Simulation summary

| Crystal | Symmetry | Case | Theory | Remark | net μ_spin per cell [μB] | Maximum spin magnetic moment on a single atom [μB] |
|---|---|---|---|---|---|---|
| n = 2 Ruddlesden–Popper O₇Sr₃Ti₂ | - | P dopant on a Ti site, 1/8 substitution | mBEEF | doubtful | 0.333 | 0.193 |
| 2H-CuAlO2 | P63/mmc | Fe substituting for Cu, 1 in 8 | HLE17 | - | 2.991 | 2.977 |